Simulation summary

| formula | symmetry | case | expt. | theory | remark | result |
|---|---|---|---|---|---|---|
| In6Ga2Te3Se5 | P3m1, No. 156 | neutral vacancy on the In sublattice (site 3 of 6), supercell of 48 atoms | - | HSE06+D3(BJ) | doubtful | M_tot per cell 1 μ_B |
| Sc2O | - | (101)-oriented film, film thickness ~12 Å | - | HISS+SOC | - | electronic DOS in a window of about ±0.2 eV centered on the Fermi energy 0.552 states/eV per atom |
| RbTe | P-62m, No. 189 | P atom occupying a Te lattice site (site 2 of 2), on 1 of 18 sublattice sites | - | DSH | doubtful: the cells may differ in a second way, such as a distortion that only some of them made, so their differences needn't come from the stated change | calculated widest band gap in the vicinity of the Fermi level 0.503 eV; calculated occupied-unoccupied gap 0.503 eV; M_tot per cell 1 μ_B; maximum spin magnetic moment on a single atom 0.304 μ_B |
| wurtzite zinc sulfide | P6_3mc, No. 186 | - | band gap = 3.91 eV (2H, 2 K, gap at Gamma) | PBEsol+U | - | calculated widest band gap in the vicinity of the Fermi level 2.305 eV; calculated occupied-unoccupied gap 2.305 eV |
| barium indate | Ima2, No. 46 | Ge atom occupying an In lattice site (6-fold site), on 1 of 8 sublattice sites | - | r2SCAN | - | unit-cell edge length a 16.84 angstrom; lattice constant b 6.008 angstrom; lattice constant c 5.911 angstrom; avg. dopant–NN distance (6 neighbors) 1.985 angstrom; ΔV_atom/V_atom -2.519 % |
| Cd4FeOTe3Se | P1, No. 1 | - | - | r2SCAN | doubtful: the run may have ended in a false, metastable or unconverged electronic or spin state | electronic DOS in a window of about ±0.4 eV centered on the Fermi energy 0.276 states/eV per atom; spin polarisation in the vicinity of the Fermi level -97.40 % |
| RbMnI3 | P-1 | - | - | TASK | - | maximum spin magnetic moment on a single atom 4.464 μ_B |
| Mn2FePtNi2 | P4mm, No. 99 | - | - | PBEsol | - | electronic DOS in a window of about ±0.2 eV centered on the Fermi energy 0.750 states/eV per atom; spin polarisation in the vicinity of the Fermi level -39.95 %; Voigt–Reuss–Hill shear modulus 80.08 GPa; Young's modulus (Voigt–Reuss–Hill average) 210.4 GPa; elastic constant C11 300.3 GPa; elastic constant C12 82.27 GPa |
| Sr2Au2PAs | P-6m2, No. 187 | (11-20)-oriented surface, film thickness 4.4 Å | - | PBEsol | - | specific surface energy 0.88 J m⁻² |
| SrSeO3 | Pnma | (100) surface, 18.7 Å film | - | r2SCAN | - | conduction band minimum below the vacuum level 1.55 eV |
| CaAuSb | P6_3mc, No. 186 | (10-10)-oriented surface, film thickness 16.1 Å | - | PBEsol | - | electronic DOS in a window of about ±0.2 eV centered on the Fermi energy 0.165 states/eV per atom |
| Y2Cu6Al | P-3m1, No. 164 | (10-10)-oriented surface, film thickness 13.9 Å | - | HSE06 | - | electron work function 3.02 eV |
| K2NaCdF6 | I4/m, No. 87 | (100)-oriented surface, film thickness 9.0 Å | - | HSE06 | - | electron work function 8.71 eV |
| Zr2Ti2GeSi | P4mm | neutral Ti-on-Zr antisite (next to 1 Ge and 4 Si), 24-atom cell | - | vdW-DF-cx | - | electronic DOS in a window of about ±0.4 eV centered on the Fermi energy 0.854 states/eV per atom |
| Fe8Zn | I4/mmm, No. 139 | (100)-oriented surface, film thickness 8.4 Å | - | HSE06 | doubtful: it includes the strain energy of another functional's geometry | specific surface energy 2.01 J m⁻² |
| LiOsF6 | R-3, No. 148 | - | - | HSE06 | - | calculated E_g 3.55 eV |
| WRu2 | I41/amd | (001) surface, 5.9 Å film | - | r²SCAN+rVV10 | - | electron work function 5.04 eV |
| Hf2ZrSe6 | - | neutral Se vacancy (next to 2 Hf and 1 Zr) in a sheet, 27-atom cell | - | HSE06 | - | conduction band minimum below the vacuum level 4.59 eV |
| Tl4NiPtBr8 | I4/mmm, No. 139 | - | - | HSE06 | - | ΔE_f -0.83 eV per atom |
| YScN2 | P2/m | C substituting for N (site 2 of 4), 1 in 12 | - | PBEsol | - | calculated occupied-unoccupied gap 0.000 eV |
| TiPt2CuAl2 | P2/m | (110) surface, 7.5 Å film | - | r2SCAN | - | specific surface energy 1.23 J m⁻² |
| NdFe4Al8 | I4/mmm, No. 139 | - | - | PBEsol | - | electronic DOS in a window of about ±0.4 eV centered on the Fermi energy 1.005 states/eV per atom; spin polarisation in the vicinity of the Fermi level 21.47 %; maximum spin magnetic moment on a single atom 2.851 μ_B |
| TiNb2WAl12 | Cmm2 | neutral Nb vacancy (site 2 of 2), 48-atom cell, from the pure elements | - | r²SCAN-L | doubtful: it includes the strain energy of another functional's geometry | E_f 2.53 eV |
| CaY2Se4 | Imma | (110) surface, 8.7 Å film | - | PBEsol | - | calculated E_g 1.50 eV |